Calculated properties

(101)-oriented alpha-cristobalite SiO2 with 4.9 Q3 Si-OH surface sites per nm², band of the symmetric N-C stretch of CH3 bonded to N (3 modes per cell) at the reacting site after the step La-O-H* + Hf(NMe2)4 → La-O-Hf(NMe2)3* + HNMe2 (earlier: LaCp3 binds at O-H and loses Cp as CpH, then H2O replaces the grafted group's Cp with OH, releasing CpH (twice)), supercell cross-section 1.6 nm²; r²SCAN+rVV10 (remark: not checked against measurements; other bonds also changed, which the equation doesn't show; the product may have lower forms); integrated IR absorption intensity per cell, polarised along the surface normal 33 km/mol
dangling bond on an N atom bonded to three Ga, near SiO₂/polar-GaN interfaces, 0.9 Å into the GaN from interface 2, the N face, (000-1), of GaN against SiO2, total charge 0, reaction: N-H + H′2 → N-H′ + HH′; RPBE (remark: one path at one site in one model; not checked against measurements); forward activation energy 2.64 eV; reverse barrier 2.64 eV; reaction energy ΔE_r (E_FS − E_IS) 0.00 eV
amorphous In-Zn oxide (In:Zn = 1:5), O atom (bonded to 4 Zn; 3.11 Å from the defect) at an O vacancy holding one H (charge +1; as H on metal; the missing O was bonded to 4 Zn; nearest metals Zn at 1.9 Å, Zn at 2.0 Å, Zn at 2.1 Å, Zn at 3.1 Å and Zn at 3.1 Å); LAK on r²SCAN geometries (remark: such values missed their lab check; a learned potential made the glass); ¹⁷O quadrupolar coupling constant C_Q 3.16 MHz
HfO2 (space group Pca21), C on O's site next to Sc on Hf's site, charge 0, spin 1/2, on the O site with 3 Hf at a mean 2.10 Å, about C1 symmetry, nucleus: Hf with 6 O at 2.09 to 2.36 Å and 1 C at 2.21 Å, 2.21 Å from the atom with the most spin; r²SCAN on HSE06 geometries (remark: this charge is never the stable one; the electron may be partly the host's own; the isotropic part lacks core polarization); ¹⁷⁷Hf isotropic hyperfine parameter a_iso 40.5 MHz; axial part (A∥ − A_iso)/2 of the ¹⁷⁷Hf hyperfine tensor 7.78 MHz
reaction Mo(PhEt)2* → Mo(PhEt)* + PhEt* on Mo(110) precovered with 1.1 PhEt per nm², 1.75 nm² cell, PhEt: ethylbenzene; r²SCAN+rVV10//rev-vdW-DF2 (remark: the same calculation in rev-vdW-DF2 missed its lab check on clean surfaces' barriers; only an estimate, as no saddle converged); activation energy from the adsorbed reactant 0.90 eV
ruthenium (space group #194), bound vacancy–argon pair, 1 bar Ar, equilibrium vacancies, compound phases excluded; r²SCAN+rVV10 on rescaled r²SCAN geometries (remark: not checked against measurements); base-10 logarithm of the solid solubility of argon at 100 °C in atoms per matrix atom -125.3; base-10 logarithm of the solid solubility of argon at 400 °C in atoms per matrix atom -72.2; base-10 logarithm of the solid solubility of argon at 800 °C in atoms per matrix atom -47.5
C (space group Fd-3m), Be on C's site next to a vacancy of C, charge -1, spin 1/2, about Cs symmetry, nucleus: C with 4 C at 1.54 to 1.55 Å, 2.45 Å from the atom with the most spin; HSE06; principal ¹³C hyperfine coupling constant of smallest magnitude 22.4 MHz; ¹³C hyperfine principal value A_2 (intermediate in magnitude) 22.8 MHz; largest-magnitude principal value of the ¹³C hyperfine tensor 34.5 MHz; core-polarization contribution to the ¹³C isotropic hyperfine coupling constant -3.76 MHz
Si(111) with a monolayer of H (one on each outermost Si atom), etch step H(g) → H (on the site's neighbour Si), with none of the surface's bonds parted (the first reaction of H• near the Ge-Si back bond of (*Si)GeH2(OH)), supercell cross-section 1.15 nm²; HSE06-D3(BJ)//r²SCAN+rVV10 with a CCSD(T) cluster correction (remark: not checked against measurements); E_ads of the reactant (negative if bound) -0.02 eV; relative energy of the product (separated reactants = 0) -0.39 eV